First-principles data

With EAM (force field), we obtain for the CuAl(112̄0) surface (R3̄m, rhombohedral) (t_film = 8.2 Å) a surface energy σ of 1.43 J m⁻².